gas-phase silylation Sc(MeCp)3 + SiH4 → Sc(MeCp)2(SiH3) + MeCpH, MeCpH: 1-methylcyclopentadiene by ωB97M-V//ωB97X-D3(BJ) (remark: not checked against measurements) → H(TS) − H(separated reactants) at 298 K on the singlet (S = 0) surface 105.9 kJ/mol
clean Cu(111) surface, methoxo(methyl)bis(methylcyclopentadienyl)hafnium adsorbed on a full inhibitor layer of butylphosphonic acid (bound by BuPO3H2 → PC4H10O3* + ½ H2; 5.4 per nm²), less one molecule per cell,, 1.48 nm² slab cell, gas phase at 10 Pa by transition-state theory on optB88-vdW//r²SCAN+rVV10 (remark: not checked against measurements; the reference layer relaxed to a lower form; with estimated vibrations) → log10 of the equilibrium fractional coverage of the molecular (non-dissociated) precursor state at 250 °C, ignoring its reactions -7.9
the aqueous equilibrium [Ti(OH)(H2O)5]²⁺ ⇌ [Ti(OH)2(H2O)4]⁺ + H⁺ by ωB97M-V/C-PCM//B3LYP-D4 with no outer waters and a literature proton hydration energy (remark: the same calculation in ωB97M-V/SMD missed its lab check) → pK_a at 25 °C -1.7
H_i in amorphous InGaZnO4 with a low mass density of 4.75 g/cm³, 168-atom cell, configuration 2 by r²SCAN + transition-state theory (remark: a learned potential made the glass; the activation energy is too high, to judge by measurements) → log10 of the defect diffusion coefficient in cm²/s at 100 °C, with the Fermi level at the CBM and trapping at charge -1 -21.9, log10 of the defect diffusion coefficient in cm²/s at 200 °C, with the Fermi level at the CBM and trapping at charge -1 -17.6, log10 of the defect diffusion coefficient in cm²/s at 300 °C, with the Fermi level at the CBM and trapping at charge -1 -14.7, log10 of the defect diffusion coefficient in cm²/s at 400 °C, with the Fermi level at the CBM and trapping at charge -1 -12.7
Si0.5Ge0.5(100), with OH on each dimer's Si and H on its Ge, on alternate sides of the row, etch step (*Ge)(*GeH)(*Si)Si(OH) + H2O(g) + H2O(g) → (*GeH)(*Si)Si(OH)2 + *GeH + H2O(g) (H2O breaking the Si-Ge back bond, with a second H2O as the proton's relay), at the Si that starts bonded to O at 1.66, Si at 2.36, Ge at 2.39 and Ge at 2.47 Å, whose 2.39 Å bond breaks, 1.22 nm² cell by r²SCAN+rVV10 (remark: one random arrangement of the alloy) → ZPE correction to Ea (adsorbed state → TS) -0.12 eV, zero-point vibrational energy (ZPVE) contribution to the transition state energy relative to isolated reactants 0.08 eV, zero-point energy correction to the co-adsorption energy of the two reactant molecules 0.20 eV, ZPE(separated products) − ZPE(separated reactants) 0.03 eV
methyl-functionalized amorphous SiO2 (model of SiOCH) with 2.8 Si-CH3/nm² and 1.4 OH/nm², reaction [C4H12NSi]* + Ru(cymene)(chd) → [C4H12NSi]Ru(cymene)* + chd (Ru(cymene)(chd) = (1,3-cyclohexadiene)(p-cymene)ruthenium) at a full inhibitor layer of bis(dimethylamino)dimethylsilane (bound by SiMe2(NMe2)2 + H* → SiC4H12N* + C2H7N; 0.7 per nm²), 1.45 nm² surface unit cell by optB88-vdW//r²SCAN+rVV10 (remark: not checked against measurements; one patch of a glass that a learned potential made; the slab may have a lower form) → E(separated products) − E(separated reactants) 1.93 eV
gas-phase reaction Ir(CH2CHCHCH2)Cp → Ir(CH2CHCHCH2) + Cp by PBE0-D3(BJ) (remark: not checked against measurements) → reaction enthalpy ΔrH at T = 298 K 522.0 kJ/mol, ΔS_rxn (298 K, 1 bar) 221 J/(mol K)
gas-phase reaction Ir(EtCp)(CO)2 → Ir(EtCp)(CO) + CO by CCSD(T)//PBE0-D3(BJ) (remark: not checked against measurements; a ground state's spin is unsure) → reaction enthalpy ΔrH at T = 298 K 282.9 kJ/mol
rhombohedral yttrium oxyfluoride (space group R-3m, rhombohedral), point defect Sb_Y by r²SCAN with HSE06 band edges (remark: such peaks were too low in GaN) → PL peak position for radiative electron capture by the +2 charge state 1.98 eV
reaction Ir(acac)* + H* → Ir* + Hacac* on Al/Ir-terminated IrAl(110), Hacac: acetylacetone (enol), acac: acetylacetonate by RPBE//rev-vdW-DF2 → ETS − EIS, with the reactants adsorbed separately as the initial state 1.57 eV
gaseous Al(OAc), name: (acetato)aluminium by ωB97M-V//ωB97X-D3(BJ) → Al 3s weight in the hole orbital created by vertical ionization 62 %, O 2p weight in the hole orbital created by vertical ionization 16 %, Al 3p weight in the hole orbital created by vertical ionization 15 %, root-mean-square radius of the orbital emptied on vertical ionisation 1.8 Å
amorphous GaZnO_x with Ga/Zn = 1/5 (atomic ratio) by r2SCAN (remark: a learned potential made the glass; sensitive to soft modes) → ionic part of the static dielectric constant 7.6
NO adlayer on Si-terminated TaSi2(10-12), 1.53 nm² surface supercell by rev-vdW-DF2 (remark: not checked against measurements; the surface itself rearranges; at best metastable in rev-vdW-DF2; lies above a mixture of thinner and denser layers in rev-vdW-DF2) → ΔE_ads per adsorbate (mean, 8.5 nm^-2, negative = exothermic) -1.97 eV
an isolated pair of neutral Ne and Se atoms, lowest electronic state found, spin-unrestricted by scalar-relativistic r²SCAN → spin-squared expectation value ⟨S²⟩ at 2.8 Å 2.01, spin-squared expectation value ⟨S²⟩ at 3 Å 2.01
beta-silicon nitride, point defect C_N, N sublattice position coordinated by 3 Si atoms, mean separation 1.74 Å, total spin magnetization 1 μB (charge state 0), 0 μB (charge state -1), metastable state of the 0 defect by HSE06 → (-/0) charge transition level above the VBM 1.98 eV, (-/0) charge transition level below the CBM 3.79 eV
Ga atom adsorbed on free-standing graphene containing a divacancy with 4 N-for-C substitutions around its edge by RPBE on r²SCAN+rVV10 geometries (remark: the same calculation in r2SCAN+rVV10 missed its lab check) → adsorption energy at the most stable site, relative to the isolated atom (positive = bound) 3.89 eV, energy of the lowest-energy site referenced to the adatom on the pristine sheet -3.41 eV
the gas-phase reaction NH3 → NH2 + H by rev-vdW-DF2//PBE0-D3(BJ) (remark: not checked against measurements) → reaction enthalpy ΔrH at T = 298 K 451.1 kJ/mol
diamond-cubic germanium (space group Fd-3m, cubic), C_Ge–P_Ge complex, at the measured lattice, charge -1, atom: P with 3 Ge at 2.36 to 2.37 Å, part of the defect by PBEsol ΔSCF on r²SCAN geometries (remark: such values missed their lab check, which had only other elements; one k-point can split like atoms by about 0.3 eV; less sure, as charge may have moved towards the hole) → P 2p core-level binding energy shift relative to substitutional P on the Ge site in charge state +1 -1.28 eV
bare Ru(0001), tetrakis(dimethylamido)hafnium adsorbed on a full inhibitor layer of acetic acid (bound by AcOH → C2H3O2* + ½ H2; 7.6 per nm²), less one molecule per cell,, 1.57 nm² cell by transition-state theory on optB88-vdW//r²SCAN+rVV10 (remark: not checked against measurements; with estimated vibrations) → common logarithm of k_des in s⁻¹ for the molecularly adsorbed species leaving intact at 150 °C 11.0, common logarithm of k_des in s⁻¹ for the molecularly adsorbed species leaving intact at 250 °C 12.6
Al3Sc (scandium trialuminide) (space group Pm-3m, cubic), free-standing (100) slab, 1.02 nm thick,, 5 atomic planes thick, aluminum outermost on each side by r2SCAN (remark: this method missed its lab check on elements' work functions) → workfunction ϕ 4.39 eV
decomposition of adsorbed Ir(CH2CHCH2)(CO)2 to adsorbed Ir(CH2CHCH2)(CO) and adsorbed CO on the Ir(211) surface by harmonic transition-state theory on r²SCAN+rVV10//rev-vdW-DF2 (remark: the same calculation in rev-vdW-DF2 missed its lab check on barriers) → log10(kf/s⁻¹) at 200 °C 12.4, log10(kf/s⁻¹) at 300 °C 12.5, log10(kf/s⁻¹) at 400 °C 12.5, log10 of the reverse rate constant in s⁻¹ at 300 °C, per site at unit coverages 5.4
amorphous InGaZnO_x (In/Ga/Zn molar ratio 1/1/2), O atom (bonded to 1 In and 2 Zn; 2.59 Å from the defect) at interstitial H (charge -1; as H on metal; nearest metals Zn at 1.7 Å, Zn at 1.9 Å, In at 2.2 Å, Zn at 2.7 Å and Ga at 3.5 Å) by HSE06 on r²SCAN geometries (remark: such values missed their lab check; a learned potential made the glass; usually not the lowest form at this charge; the sign means little, as η is near 1) → oxygen-17 quadrupolar coupling C_Q 4.25 MHz
gas-phase reaction SiH2(OH2) → SiH2 + H2O by a collision-limit estimate on r²SCAN-D4//PBE0-D3(BJ) (remark: not checked against measurements) → maximum possible log10 k∞ at 200 °C, k∞ in s⁻¹ 8.6, maximum possible log10 k∞ at 300 °C, k∞ in s⁻¹ 9.9, maximum possible log10 k∞ at 400 °C, k∞ in s⁻¹ 10.8
isolated H2S molecule on unsupported graphene with a V6 pore (one hexagon removed) terminated by 6 H atoms, one per edge atom by RPBE-D3(0) on r²SCAN+rVV10 geometries (remark: r2SCAN+rVV10 missed its lab check on the few such cases measured) → physisorption energy (negative if bound) -0.310 eV